DFT results

Compound & Symmetry & Case & Theory & Remark & Result \\
\hline
initially bare a-HfO2 after replacement of 0.8 O/nm² with F (2 F per O replaced) & - & 1.20 nm² cell & r2SCAN+rVV10 & one patch of a glass that a learned potential made & mean QTAIM (Bader) atomic charge in the starting surface, surface Hf subsequently bonded to 1 added F 2.68 e; mean Bader charge of surface Hf bonded to 1 added F, after modification 2.74 e; mean interatomic distance, prior to modification, along the Hf–O back bonds that stay intact, for surface Hf binding 1 added F 2.149 Å; mean bond distance from surface Hf carrying 1 added F to its back-bonded O neighbors, intact bonds, after modification 2.125 Å \\
gaseous CHClBr & - & name: bromochloromethyl radical & ωB97X-D3(BJ) & - & Hirshfeld spin density on Cl 0.17; Hirshfeld spin density on Br 0.15 \\
bare TiN(100) surface & - & reaction phenol → OPh* + H* (by O-H scission, with the H going to the surface's N), 1.16 nm² cell & RPBE//r2SCAN+rVV10 & r2SCAN+rVV10 missed its lab check on barriers & activation energy from the adsorbed state 0.21 eV; ETS relative to the separated reactants 0.56 eV \\
isolated system of one neutral vanadium atom and one neutral palladium atom & - & lowest electronic state found, relative to the separate atoms & scalar-relativistic PBE0 & not checked against measurements & V(r = 0.25 Å) 10798.4 eV; V(r = 0.3 Å) 7046.6 eV; V(r = 0.35 Å) 4725.2 eV; V(r = 0.4 Å) 3300.6 eV; V(r = 0.45 Å) 2371.9 eV; V(r = 0.5 Å) 1748.6 eV \\
low-density amorphous structure of InGaZnO4 at 5.24 grams per cubic centimetre & - & Ga atom (bonded to 4 O; 3.20 Å from the defect) at interstitial H (charge -1; as a hydroxyl; nearest metals Ga at 2.6 Å, In at 2.7 Å, In at 2.7 Å, In at 2.9 Å and Zn at 3.0 Å) & DFT (r2SCAN) & such values missed their lab check; a learned potential made the glass; metals trap two of the electrons, and in HSE06 such forms are almost never as stable as charge +1; includes a lasting rearrangement of the glass & C_Q(⁷¹Ga) -14.6 MHz; EFG asymmetry parameter η 0.81 \\
4H-carborundum & - & hydrogen at an interstitial site complexed with a silicon vacancy defect, 4H polytype, charge -1, spin 1, on the hexagonal site of Si, about C3v symmetry, nucleus: C with 3 Si at 1.83 Å, with the most spin, mean of 3 alike & PBEsol on HSE06 geometries & - & isotropic ¹³C hyperfine coupling constant 45.9 MHz; ¹³C anisotropic hyperfine parameter b (A∥ = a + 2b) 20.4 MHz; net spin within the atom's Voronoi cell 0.465 electrons \\
alpha-cristobalite SiO2 (101) surface carrying 4.9 × 10¹⁴ single silanols/cm² & - & band of the Hf-O stretch of OH bonded to Hf (mixed with the bend of OH bonded to Hf; the 2nd highest in wavenumber of 3 such; one mode per cell) at the reacting site before the step Hf-O-H* + SiCl4 → Hf-O-SiCl3* + HCl (earlier: HfCl4 binds at O-H and loses Cl as HCl, then H2O replaces the grafted group's Cl with OH, releasing HCl (three times)), 1.6 nm² cell & rev-vdW-DF2 & not checked against measurements; less sure, as it couples to atoms that were held & IIR per cell (E ⊥ surface) 1.1 km/mol \\
wurtzite AlN alloyed with Lu at 33.3% of the cation sites & - & (0001) film at 0% biaxial strain, one quasi-random Al32Lu16N48 cell & DFT-PBEsol & not checked against measurements & κ⊥ (static, perpendicular to c, fixed strain) 9.82; static k value along c at fixed strain 12.89 \\
F_O in amorphous In-Zn oxide (In:Zn = 5:1) & - & charge -1, as a fluoride ion, with two electrons trapped near it, with F bonded to Zn at 2.13 Å, In at 2.42 Å, In at 2.43 Å, In at 2.59 Å & DFT (r2SCAN) & a learned potential made the glass; in a larger cell the conduction band may take its electrons & highest local vibrational mode frequency of the defect (harmonic, frozen host) 272 cm-1; Bader charge of that F -0.82 e \\
Pca2₁ Hf0.5Zr0.5O2 with 6.25% Ge on the cation sites & - & (111) film at -2% biaxial strain, one quasi-random Hf15Zr15Ge2O64 cell, uniform polarization reversal with the polar and spacer layers swapping roles & HSE06 on r2SCAN+rVV10 geometries & not checked against measurements & ΔEsw (switching barrier) 13.4 meV per formula unit \\
antimony substituting for tin in a free-standing black-phosphorus-like puckered SnSe monolayer & - & - & rev-vdW-DF2 & not checked against measurements & neutral formation energy referenced to solid Sb and α-Sn 1.32 eV \\
a-Si4O5N2 & - & reaction Si-O + H2O → Si-OH + H-O of one molecule with one Si-O bond, at one 1.67 Å bond picked for a low product, with the attacked Si bonded to 3 O and 1 N, and the leaving O to 2 Si at an angle of 91° to the bond & rev-vdW-DF2 on r2SCAN+rVV10 geometries & the same calculation in r2SCAN+rVV10 missed its lab check on reaction energies; a learned potential made the glass & reaction energy ΔE referenced to the isolated molecule and the bare glass, negative if favorable -0.96 eV \\
gas-phase reaction Pt(PMe3)4 → Pt(PMe3)3 + PMe3 & - & - & a collision-limit estimate on r2SCAN-D4//PBE0-D3(BJ) & not checked against measurements & log10 of the upper limit to the high-pressure-limit rate constant (s⁻¹) at 200 °C 9.4; log10 of the upper limit to the high-pressure-limit rate constant (s⁻¹) at 300 °C 11.4; log10 of the upper limit to the high-pressure-limit rate constant (s⁻¹) at 400 °C 12.8 \\
gas-phase DEA channel MoCl(CO)5 + e⁻ → MoCl(CO)4⁻ + CO & - & - & r2SCAN-D4//ωB97X-D3(BJ) & not checked against measurements & thermochemical threshold Eth(0 K) -2.39 eV \\
CH-precovered Ir(111) (7.8 CH per nm²) with adsorbed CH4 & - & 1.03 nm² cell & optB88-vdW//rev-vdW-DF2 & the same calculation in rev-vdW-DF2 missed its lab check on clean surfaces & Ead (negative = bound) -0.22 eV; change in adsorbate binding energy from the clean surface (positive = weakened, negative = strengthened) -0.04 eV \\
isolated system of one neutral cesium atom and one neutral thallium atom & - & lowest electronic state found, relative to the separate atoms & scalar-relativistic Hartree-Fock & not checked against measurements & V(r = 0.4 Å) 9342.5 eV; V(r = 0.45 Å) 6570.5 eV; V(r = 0.5 Å) 4784.0 eV; V(r = 0.6 Å) 2693.2 eV; V(r = 0.7 Å) 1575.3 eV; V(r = 0.8 Å) 971.5 eV \\
bare Ru(0001) & - & butylamine adsorbed, 1.01 nm² cell & rev-vdW-DF2//r2SCAN+rVV10 & this method missed its lab check on desorption & energy of molecular adsorption, with negative values meaning bound -1.60 eV \\
the gas-phase dissociative ionization e⁻ + FeH2(CO)2 → FeH2(CO) + CO⁺ + 2 e⁻ & - & - & CCSD(T)//ωB97X-D3(BJ) & not checked against measurements; some of this molecule's thresholds have a large triples correction; a ground state's spin is unsure & thermochemical threshold Eth(0 K) 15.42 eV \\
free-standing (110) film of 3 cation layers cut from zinc blende (F-43m) ZnO & - & indexed on a 4.5 × 4.5 × 4.5 Å cell, bare & one-shot HSE06 on r2SCAN+rVV10 orbitals and geometries & this method missed its lab check; the k-mesh can miss a band edge & ionisation energy I from bulk Ev (mean of top and bottom faces) 7.02 eV \\
N2 molecule at an interstitial site in amorphous InGaZnO with an In:Ga:Zn ratio of 4:2:3 & - & at a site beside a void where it rests at charge 0 as an N2 molecule, with N bonded to no metal, and N bonded to no metal, Fermi level at the conduction band minimum, against N2 gas & hybrid DFT (HSE06) & a learned potential made the glass; not checked against measurements; without dispersion; one site in one model & defect formation energy, q = 0 1.27 eV \\
an extra Cu atom in amorphous SiOₓ with x = 1.75 & - & charge +2, Fermi level at mid-gap, mean over cells' lowest sites & r2SCAN+rVV10 on r2SCAN geometries & not checked against measurements; the glass is a bond-switching model; charge or spin leaves the guest in some cells & solution energy relative to bulk Cu 5.76 eV; solution energy with a gas-phase Cu atom as reference 1.62 eV \\
BN (boron nitride) & F-43m & substitutional sodium impurity at the boron site, charge -2, no free-carrier scattering, 1e20 defects/cm³ & r2SCAN + T-matrix and Boltzmann transport & this method missed its lab check on dopants that give free carriers; the defect's scattering is probably a little low & average phonon-defect scattering rate at 3 THz due to force-constant changes only 0.44 ns⁻¹; average phonon-defect scattering rate at 4 THz due to force-constant changes only 1.6 ns⁻¹; average phonon-defect scattering rate at 6 THz due to force-constant changes only 13 ns⁻¹; average phonon-defect scattering rate at 8 THz due to force-constant changes only 130 ns⁻¹; average phonon-defect scattering rate at 12 THz due to force-constant changes only 190 ns⁻¹; average phonon-defect scattering rate at 16 THz due to force-constant changes only 140 ns⁻¹ \\
hydroxylated anatase TiO2(001) with 4.7 terminal OH/nm² & - & etch step *Ti + *OH + HBr(g) → *Ti-Br + H2O(g) (HBr turning OH into H2O), 1.28 nm² cell & RPBE//r2SCAN+rVV10 & not checked against measurements; a better way to the gas may need less & E_des of the gaseous product 1.28 eV \\
gaseous CuO2 & - & name: copper dioxide & CCSD(T)//ωB97X-D3(BJ) & not checked against measurements; a ground state's spin is unsure & vertical ionization energy 10.67 eV; IE_ad (rearranged cation structure) 10.35 eV; electron affinity at the fixed neutral geometry 3.54 eV; adiabatic electron affinity (AEA) 3.54 eV \\
amorphous GaZnO_x (Ga/Zn = 5/1) & - & O atom (bonded to 2 Ga and 1 Zn; 3.37 Å from the defect) at interstitial H (charge -1; as a hydroxyl; nearest metals Ga at 2.6 Å, Zn at 2.7 Å, Ga at 3.1 Å, Ga at 3.2 Å and Ga at 3.3 Å) & HSE06 on r2SCAN geometries & such values missed their lab check; a learned potential made the glass; metals trap two of the electrons, and in HSE06 such forms are almost never as stable as charge +1; includes a lasting rearrangement of the glass & nuclear quadrupole coupling constant C_Q of ¹⁷O 5.48 MHz \\
a-PdSi & - & melt-quenched, atoms at rest & LDA + Kubo-Greenwood on PBEsol geometries & the same calculation in r2SCAN missed its lab check on glasses; a learned potential made the glass & resistivity at 0 K 153 micro-ohm cm \\
pseudomorphic Ta on V(100) & - & - & r2SCAN+rVV10 & this method missed its lab check on wetting; the slab's magnetism may be an artefact & per-atom energy of deposited monolayer 1 relative to the unstrained bulk metal (negative if the film wets the substrate) 0.08 eV; energy change per atom on transferring metal from its unstrained bulk to monolayer 2 0.37 eV; energy change per atom on transferring metal from its unstrained bulk to monolayer 3 0.25 eV; γ(1 ML/substrate) − γ(bare substrate), with μ_metal = E_bulk 0.15 J/m²; energy released per atom on forming the first monolayer from free gas-phase atoms (positive if exothermic) 8.22 eV; energy per film atom to move the first monolayer from on top of the substrate to just below its top layer 0.20 eV \\
atomic Cl adsorbed on bare tetragonal SrTiO3(001), TiO2-ended & - & coverage 0.83 per nm² & r2SCAN+rVV10 & not checked against measurements; a self-trapped state could be lower; the gap nearly closes, so it's sensitive to the cell and method; the real surface's reconstruction is left out & energy of adsorption, negative when adsorption is favorable -1.87 eV; binding energy relative to ½ Cl2 (negative = more stable than ½ Cl2) -0.56 eV \\
polar orthorhombic (Pca21) HfO2 with Zn on 9.38% of the cation sites and compensating vacancies on 4.69% of the O sites & - & stress-free, one quasi-random Hf29Zn3O61 cell & r2SCAN+rVV10 & not checked against measurements & bulk modulus (Voigt–Reuss–Hill average) 205 GPa; G_VRH 92 GPa \\
OH-terminated α-Al2O3(0001) with 15.3 bridging OH nm⁻² & - & gain peak (mostly the O-H stretch of hydrogen-bonded OH bonded to two Al; the lower in wavenumber of 2 such) in the infrared difference spectrum (after less before, reacting groups only, field normal to the surface, 20 cm-1 line width) of the step O-H* + O-MoF5* → (O)2MoF4* + HF (earlier: MoF6 binds at O-H and loses F as HF), 1.4 nm² cell & r2SCAN+rVV10 & not checked against measurements; the product may have lower forms & increase in IIR per cell, reported as one line of the same peak amplitude 48 km/mol \\
rearranged form of bare C54-TiSi2(001), after adsorbing 7.7 H per nm² & - & 1.57 nm² cell & r2SCAN+rVV10 & a rebuilt layer, which a real surface needn't reach & φ 4.14 eV; ΔWF vs. unmodified surface -0.37 eV \\
AlN (aluminium nitride) & P63mc & wurtzite structure, in tension along [10-10], other stresses relaxed & DFT-PBEsol & the same calculation in r2SCAN missed its lab check; the crystal gives way abruptly & theoretical tensile strength, taken at the first true-stress peak 36.5 GPa \\